DFT results

HfNbTi3C5 (I4mm) by PBEsol -> energy of formation -0.87 eV per atom
lead(II) iodide (P3m1) by r2SCAN+rVV10 -> energy of formation -1.01 eV per atom [observed: PbI2 (P-3m1): formation enthalpy = -175.48 kJ/mol (298 K)]
Mg2Hf2Pt3 (R-3m) by r²SCAN -> energy of formation -0.96 eV per atom
PtCo3Rh2Al6 (Amm2) by PET-OMat-S (machine-learned potential) -> energy of formation -0.80 eV per atom
NiCuIn4 (P4/mmm) by r²SCAN -> energy of formation -0.14 eV per atom
Be6SeS5 (P31m) by r2SCAN+D3(BJ) -> energy of formation -1.08 eV per atom
Ga3AlSbAs3 (Amm2) by MACE-MPA-0 (machine-learned potential) -> energy of formation -0.30 eV per atom
Sn3PbSe2Te2 (Fmm2) by SCAN+rVV10 -> energy of formation -0.32 eV per atom
Ti3NiAg2Al15 (Cm) by LDA (remark: doubtful: it includes the strain energy of another functional's geometry) -> energy of formation -0.13 eV per atom
Al4B4P2Sb5As (P1) by PBEsol (remark: doubtful: it relaxed to a cell whose proportions differ from the given one's by over 8%) -> energy of formation 0.22 eV per atom
ordered In0.6Al0.4P (Cm) by HSE06 -> energy of formation -0.49 eV per atom
SrCaMoAgO6 (Cm) by PBEsol -> energy of formation -2.11 eV per atom